| crystal | space group | system | theory | result |
|---|---|---|---|---|
| Pb$_3$ZrTiSnO$_9$ | Cm | -1.5% (010) biaxial strain | r2SCAN | longest Sn bond length in the first coordination shell 2.095 Å; lattice strain Δd/d$_0$ of the (010) planes 1.019 % |
| Zn$_2$Sn$_2$BiAsSb$_2$ | P1 | -1.2% [001] uniaxial strain | PBEsol | longest Sn bond length in the first coordination shell 2.881 Å; average Poisson strain 0.346 % |
| BaSn$_2$O$_3$ | C2/c | under an applied pressure of 1 GPa | HSE06 | longest Sn bond length in the first coordination shell 2.096 Å; volumetric change -2.354 % |
| SnGe$_3$Se$_3$Te | Pm | +1.2% (001) biaxial strain | r²SCAN+rVV10 | longest Sn bond length in the first coordination shell 2.911 Å; lattice strain Δd/d$_0$ of the (001) planes -0.657 % |
| La$_3$LuCo$_4$Sn$_2$ | Amm2 | - | PBEsol | longest Sn bond length in the first coordination shell 3.359 Å |
| Cu$_2$Ni$_3$Sn$_2$ | C2/m | -0.75% (001) biaxial strain | r2SCAN | longest Sn bond length in the first coordination shell 2.598 Å; lattice strain Δd/d$_0$ of the (001) planes 0.805 % |
| Ba3Zn2Sn4 | C2/m | -1% biaxial strain in the (001) plane | r2SCAN | longest Sn bond length in the first coordination shell 2.913 Å; lattice strain Δd/d$_0$ of the (001) planes 0.500 % |
| TiSnS$_2$Se$_2$ | Cm | -2.4% [010] uniaxial strain | r²SCAN+D3(BJ) | longest Sn bond length in the first coordination shell 2.702 Å; average Poisson strain 0.704 % |
| Sn$_3$PbO$_8$ | Pm | +1% (001) biaxial strain | r2SCAN | longest Sn bond length in the first coordination shell 2.264 Å; lattice strain Δd/d$_0$ of the (001) planes -1.305 % |
| K$_3$AuSn$_4$ | Pmmn | under an applied pressure of 3 GPa | HSE06 | longest Sn bond length in the first coordination shell 3.135 Å; volumetric change -13.37 % |
| SnPtS$_2$Te$_2$ | Imm2 | +1% [010] uniaxial strain | r2SCAN | longest Sn bond length in the first coordination shell 2.926 Å; average Poisson strain -0.243 % |
| SnAu$_2$SbBi$_2$ | Cm | under an applied pressure of 4 GPa | PBEsol | longest Sn bond length in the first coordination shell 3.411 Å; volumetric change -4.819 % |
| SnPbCd$_2$Br$_4$I$_4$ | P$\bar{1}$ | +2.25% (100) biaxial strain | r²SCAN+rVV10 | longest Sn bond length in the first coordination shell 3.185 Å; lattice strain Δd/d$_0$ of the (100) planes -1.175 % |
| ordered ScSn$_{0.75}$Ge$_{0.25}$ | Pmm2 | - | r2SCAN | longest Sn bond length in the first coordination shell 3.244 Å |
| eta-AuSn$_4$ | Ccce | +3% [010] uniaxial strain | r2SCAN | longest Sn bond length in the first coordination shell 3.101 Å; average Poisson strain -0.878 % |
| Au$_2$CuSn$_4$ | C2/m | under an applied pressure of 1.5 GPa | r2SCAN | longest Sn bond length in the first coordination shell 3.345 Å; volumetric change -1.931 % |